Simulation summary

BaPtPdIn2 in P4/nmm, (100) face, film thickness 9.5 Å | r²SCAN (remark: doubtful: the cells may differ in a second way, such as a distortion that only some of them made, so their differences needn't come from the stated change) | electronic DOS in a window of about ±0.2 eV centered on the Fermi energy 0.520 states/eV per atom
SrMg4Zn in Pmma, V_Zn⁰, 48 atoms/cell | HSE06 | electronic DOS in a window of about ±0.4 eV centered on the Fermi energy 0.417 states/eV per atom
TiNiCu2, (001)-oriented film, ~10 Å thick ({001} of the parent tetragonal lattice) | HSE06 | computed energy gap 0.0 eV
Y3RuGa3Ge2 in P31m, V_Y⁰, 27-atom supercell, elemental reference states | r²SCAN | E_form 3.7 eV